Calculated properties

Formula  Space group  Case  Functional  Remark  log10 of the equilibrium association constant K = [XY]/([X][Y]) in dilute solution at 100 °C (pair and free-solute concentrations per host atom)  log10 of the equilibrium association constant K = [XY]/([X][Y]) in dilute solution at 400 °C (pair and free-solute concentrations per host atom)
Al1 Ni1  Pm-3m, no. 221  F-O pair (F off-centre on a vacant Ni site and O off-centre on a vacant Ni site), CsCl structure, 108-atom host supercell  PBEsol on rescaled r2SCAN geometries  not checked against measurements; may include binding to the vacancies beside the guests; the two sharing one site, which wasn't tried, may be lower; the interaction reaches far, so further shells and periodic images may matter; only an order of magnitude, with no vibrational entropy  13.5  7.4
Cu  Fm-3m  Co-Co pair (Co on Cu's site), 108-site supercell  PBEsol on rescaled r2SCAN geometries  not checked against measurements; only an order of magnitude, with no vibrational entropy  3.2  2.1